We ran DD-r2SCAN on Ga(i) in GaP (net spin 1 μB at charge +2 and 0 μB at charge +1, in a metastable form at charge +1) (remark: such values missed their lab check) and found that its relaxation energy in charge state +2, from the equilibrium geometry of charge state +1 is 0.11 eV, its electron–phonon coupling strength (Huang–Rhys factor) in charge state +2, from the geometry of charge state +1 is 3.2, its effective harmonic phonon energy of the q = +2 potential energy curve in the +2/+1 configuration coordinate diagram is 33 meV, its relaxation energy in charge state +1, from the equilibrium geometry of charge state +2 is 0.11 eV, its electron–phonon coupling strength (Huang–Rhys factor) in charge state +1, from the geometry of charge state +2 is 3.0 and its effective harmonic phonon energy of the q = +1 potential energy curve in the +2/+1 configuration coordinate diagram is 33 meV.
We ran r2SCAN meta-GGA on the Se(Si)–S(Si) center in Si (net spin 1 μB at charge +1 and 0 μB at charge 0) (remark: depends on the cell's size; such values missed their lab check) and found that its relaxation energy in charge state +1, from the equilibrium geometry of charge state 0 is 0.01 eV, its electron–phonon coupling strength (Huang–Rhys factor) in charge state +1, from the geometry of charge state 0 is 0.55, its effective harmonic phonon energy of the q = +1 potential energy curve in the +1/0 configuration coordinate diagram is 23 meV, its relaxation energy in charge state 0, from the equilibrium geometry of charge state +1 is 0.01 eV, its electron–phonon coupling strength (Huang–Rhys factor) in charge state 0, from the geometry of charge state +1 is 0.53 and its effective harmonic phonon energy of the q = 0 potential energy curve in the +1/0 configuration coordinate diagram is 22 meV.
We ran HSE06 hybrid DFT on V(O) in cubic Sc2O3 (space group Ia-3, No. 206) (net spin 0 μB at charge 0 and 1 μB at charge -1) (remark: such values missed their lab check) and found that its relaxation energy in charge state 0, from the equilibrium geometry of charge state -1 is 0.81 eV, its electron–phonon coupling strength (Huang–Rhys factor) in charge state 0, from the geometry of charge state -1 is 15, its effective harmonic phonon energy of the q = 0 potential energy curve in the 0/-1 configuration coordinate diagram is 45 meV, its relaxation energy in charge state -1, from the equilibrium geometry of charge state 0 is 0.66 eV, its electron–phonon coupling strength (Huang–Rhys factor) in charge state -1, from the geometry of charge state 0 is 12 and its effective harmonic phonon energy of the q = -1 potential energy curve in the 0/-1 configuration coordinate diagram is 41 meV.
When the V(Si)–N(C) center in 4H-SiC (space group P6_3mc, No. 186) (on the hexagonal site of C and the quasi-cubic site of Si, net spin 1 μB at charge -2 and 0 μB at charge -3) is calculated with DD-r2SCAN (remark: such values missed their lab check), the relaxation energy in charge state -2, from the equilibrium geometry of charge state -3 is 0.39 eV, the electron–phonon coupling strength (Huang–Rhys factor) in charge state -2, from the geometry of charge state -3 is 5.3, the effective harmonic phonon energy of the q = -2 potential energy curve in the -2/-3 configuration coordinate diagram is 67 meV, the relaxation energy in charge state -3, from the equilibrium geometry of charge state -2 is 0.43 eV, the electron–phonon coupling strength (Huang–Rhys factor) in charge state -3, from the geometry of charge state -2 is 5.4 and the effective harmonic phonon energy of the q = -3 potential energy curve in the -2/-3 configuration coordinate diagram is 72 meV.
We ran HSE06 hybrid DFT on the V(O)–Sc(Hf) center in ordered Hf0.5Zr0.5O2 (space group Pc, No. 7) (on the O site with 2 Hf + 2 Zr neighbours at a mean 2.19 Å, net spin 1 μB at charge -2 and 0 μB at charge -3, in a metastable form at charge -3) (remark: the pair isn't bound at some charges; such values missed their lab check) and found that its relaxation energy in charge state -2, from the equilibrium geometry of charge state -3 is 0.74 eV, its electron–phonon coupling strength (Huang–Rhys factor) in charge state -2, from the geometry of charge state -3 is 17, its effective harmonic phonon energy of the q = -2 potential energy curve in the -2/-3 configuration coordinate diagram is 33 meV, its relaxation energy in charge state -3, from the equilibrium geometry of charge state -2 is 0.62 eV, its electron–phonon coupling strength (Huang–Rhys factor) in charge state -3, from the geometry of charge state -2 is 14 and its effective harmonic phonon energy of the q = -3 potential energy curve in the -2/-3 configuration coordinate diagram is 32 meV.
We ran DD-r2SCAN on Se(N) in AlN (net spin 0 μB at charge +1 and 1 μB at charge 0) (remark: from an extrapolated curve; such values missed their lab check) and found that its relaxation energy in charge state 0, from the equilibrium geometry of charge state +1 is 1.29 eV and its electron–phonon coupling strength (Huang–Rhys factor) in charge state 0, from the geometry of charge state +1 is 22.
We ran r2SCAN meta-GGA on H(i) in 2H-WS2 (space group P6_3/mmc, No. 194) (net spin 1 μB at charge 0 and 0 μB at charge -1) (remark: such values missed their lab check) and found that its relaxation energy in charge state 0, from the equilibrium geometry of charge state -1 is 0.09 eV, its electron–phonon coupling strength (Huang–Rhys factor) in charge state 0, from the geometry of charge state -1 is 4.0, its effective harmonic phonon energy of the q = 0 potential energy curve in the 0/-1 configuration coordinate diagram is 23 meV, its relaxation energy in charge state -1, from the equilibrium geometry of charge state 0 is 0.10 eV, its electron–phonon coupling strength (Huang–Rhys factor) in charge state -1, from the geometry of charge state 0 is 4.0 and its effective harmonic phonon energy of the q = -1 potential energy curve in the 0/-1 configuration coordinate diagram is 25 meV.
We ran DD-r2SCAN on the N(O)–Li(Zn) center in InGaZnO4 (space group P2/m, No. 10) (with its cations ordered, on the O site with 2 Ga + 2 Zn neighbours at a mean 2.03 Å, net spin 1 μB at charge +3 and 2 μB at charge +2, in a metastable form at charge +3) (remark: it has rearranged away from the named sites; one charge is never the lowest (negative U); from an extrapolated curve; such values missed their lab check) and found that its relaxation energy in charge state +3, from the equilibrium geometry of charge state +2 is 1.25 eV and its electron–phonon coupling strength (Huang–Rhys factor) in charge state +3, from the geometry of charge state +2 is 35.
When Ni(i) in ordered AlSb0.75As0.25 (space group P-43m, No. 215) (an ordered alloy) is calculated with HSE06 hybrid DFT (remark: a lower state may be missing; unreliable, as a larger cell changes the relaxation energy greatly; this method missed its lab check on levels), the structural relaxation energy after a defect of charge 0 captures a hole is 0.50 eV.
We ran DD-r2SCAN on the V(O)–Ca(Hf) center in m-HfO2 (on the O site with 3 Hf neighbours at a mean 2.08 Å, net spin 0 μB at charge +2 and 1 μB at charge +1, in a metastable form at charge +1) (remark: one charge is never the lowest (negative U); such values missed their lab check) and found that its relaxation energy in charge state +2, from the equilibrium geometry of charge state +1 is 1.23 eV, its electron–phonon coupling strength (Huang–Rhys factor) in charge state +2, from the geometry of charge state +1 is 40, its effective harmonic phonon energy of the q = +2 potential energy curve in the +2/+1 configuration coordinate diagram is 26 meV, its relaxation energy in charge state +1, from the equilibrium geometry of charge state +2 is 1.18 eV, its electron–phonon coupling strength (Huang–Rhys factor) in charge state +1, from the geometry of charge state +2 is 38 and its effective harmonic phonon energy of the q = +1 potential energy curve in the +2/+1 configuration coordinate diagram is 26 meV.
We ran HISS on vanadium replacing Hf in HfSiO4 (space group I4_1/amd, No. 141) (net spin 2 μB at charge -1 and 3 μB at charge -2) (remark: such values missed their lab check) and found that its relaxation energy in charge state -1, from the equilibrium geometry of charge state -2 is 1.24 eV, its electron–phonon coupling strength (Huang–Rhys factor) in charge state -1, from the geometry of charge state -2 is 26, its effective harmonic phonon energy of the q = -1 potential energy curve in the -1/-2 configuration coordinate diagram is 41 meV, its relaxation energy in charge state -2, from the equilibrium geometry of charge state -1 is 1.40 eV, its electron–phonon coupling strength (Huang–Rhys factor) in charge state -2, from the geometry of charge state -1 is 32 and its effective harmonic phonon energy of the q = -2 potential energy curve in the -1/-2 configuration coordinate diagram is 38 meV.
When Ti on B's site in cubic BAs (space group F-43m) (net spin 0 μB at charge +1 and 1 μB at charge 0, in a metastable form at charge 0) is calculated with DD-r2SCAN (remark: it has rearranged away from the named sites; such values missed their lab check), the relaxation energy in charge state +1, from the equilibrium geometry of charge state 0 is 0.20 eV, the electron–phonon coupling strength (Huang–Rhys factor) in charge state +1, from the geometry of charge state 0 is 11, the effective harmonic phonon energy of the q = +1 potential energy curve in the +1/0 configuration coordinate diagram is 19 meV, the relaxation energy in charge state 0, from the equilibrium geometry of charge state +1 is 0.13 eV, the electron–phonon coupling strength (Huang–Rhys factor) in charge state 0, from the geometry of charge state +1 is 8.4 and the effective harmonic phonon energy of the q = 0 potential energy curve in the +1/0 configuration coordinate diagram is 15 meV.